We ran r²SCAN+rVV10 with HSE06 band edges on Sb on Se's site in BaSb2Se4 [P21/c] (site 4e at 0.4 0.08 0.4) (remark: further charges may be stable) and found that its zero phonon line (electron capture at charge 0) is 1.08 eV, its relaxation energy (electron capture at charge 0) is 0.32 eV, its mean phonon energy (electron capture at charge 0) is 17 meV, its lower bound on the Huang Rhys factor (electron capture at charge 0) is 18.8, its classical barrier to nonradiative capture (electron capture at charge 0) is 0.45 eV and its emission peak if radiative (electron capture at charge 0) is 0.76 eV.
When the O vacancy in low-temperature monoclinic barium bismuth oxide [P21/c] (Wyckoff 4e, x = 0.21, y = 0.73, z = 0.46) is calculated with r²SCAN with HSE06 band edges (remark: further charges may be stable), the transition level above valence band (+2/0) is 0.47 eV and the transition level below conduction band (+2/0) is 0.23 eV.
When a Cl atom occupying an O lattice site in Ca3WO6 (tricalcium tungstate) [R-3] (at (0.03, 0.19, 0.4), Wyckoff 18f) is calculated with r²SCAN with HSE06 band edges (remark: further charges may be stable), the transition level above valence band (+1/0) is 3.66 eV and the transition level below conduction band (+1/0) is 1.21 eV.
We ran r²SCAN+rVV10 on the (110) face of inverse perovskite Ba3OPb (top layer half a layer of Ba, then BaPbO) and found that its surface energy is 0.64 J/m2.
We ran r2SCAN on a dilute Mo solute in YMgCu4 [F-43m] (remark: it replaces Cu; with a chemical potential of -0.24 eV for the replaced atom) and found that its heat of solution from its element is 1.40 eV.
We ran HSE06 on a pair made of an As atom occupying a Si lattice site and an As atom occupying a Si lattice site in 4H-carborundum [P63mc] and found that its binding energy (positive if they attract) (As_Si(+1) + As_Si(+1) → As_Si–As_Si(+2)) is -0.48 eV.
We ran r²SCAN+U on the (010) face of F2GeO4V2 [Pnma] (top layer F, then VO) and found that its surface energy is 1.20 J/m2.
When the (010) face of silver magnesium indium selenide (AgMgInSe3) [Cm] (top layer AgMgInSe3, then AgMgInSe3, from the bulk band edges) is calculated with HSE06, the ionization energy is 5.83 eV.